DFT results

Crystal; System; Functional; Remark; Result
Al-substituted diamond (Fd-3m, Al/(Al+C) = 1.56%, Al content 2.8×10²¹ cm⁻³); non-SOC calculation, ordered array of neutral impurities, host at its undoped r2SCAN lattice constants; LAK on r2SCAN geometries; "not checked against measurements; its carriers are neither clearly free nor bound; the valence band edge is ill-defined"; "doping-induced energy shift of the lowest VBM sublevel, minority spin -1.017 eV; lowest Ev sublevel spectral weight (minority spin) 31 %; doping-induced shift of the second-lowest level of the split valence band edge (minority spin) 0.641 eV; spectral weight of the second-lowest-energy component of the split valence band maximum in the minority-spin channel 65 %"
BP:Cd (F-43m, N_Cd = 6.7×10²⁰ cm⁻³, 1.56% of B sites); non-SOC calculation, ordered array of neutral impurities, host at its undoped r2SCAN lattice constants; TASK on r2SCAN geometries; "not checked against measurements; its carriers are neither clearly free nor bound; the valence band edge is ill-defined"; "change in energy with doping of the lowest level arising from valence band edge splitting -0.430 eV; spectral weight w of the lowest-lying state split from the VB edge 41 %; energy shift upon doping of the second-lowest component of the split valence band maximum 0.379 eV; spectral weight (SW) of the second lowest of the levels split from the top of the valence band 55 %"